DFT results

formula	symmetry	system	method	volume [Å³/atom]
Se8 Ta1 W3	Pmm2	-	GFN1-xTB (tight binding)	19
C3 Hf1 V4	P63/mmc	uniaxially strained by -2% along [0001]	PBEsol	11